Calculated properties

compound	symmetry	case	theory	result
C4NbTa2Ti	R3m	-	PET-OMAD-S (machine-learned potential)	G_H 155.5 GPa; E_VRH 393.2 GPa; elastic stiffness constant C11 474.1 GPa; elastic stiffness constant C12 159.4 GPa; elastic stiffness constant C13 199.0 GPa; elastic stiffness constant C33 435.8 GPa
GeMo2Si5V	Cm	(010) surface, 9.0 Å film	PBEsol	E_vac − E_F 4.26 eV